In3Tl2KF12 (#166)
functional: r2SCAN+SOC
bandgap (r2SCAN, SOC included): 4.40 eV

Ta4Ru5Sn (P4/mmm)
functional: r2SCAN meta-GGA
unscreened Drude plasma energy: 4.14 eV
smallest principal Drude plasma energy ħω_p: 1.63 eV
energy of the lowest plasmon mode: 16.58 eV
solar-weighted absorptance of an optically thick sample: 44 %
luminous transmittance of a 10 nm thick film: 18 %
width of the hyperbolic region: 0.00 eV

AcTl2LiCl6 (#14)
functional: r2SCAN+rVV10
volume per atom: 28.6 Å³ per atom

La4O4Se2S (#38)
functional: r2SCAN meta-GGA
me*: 0.37 m_e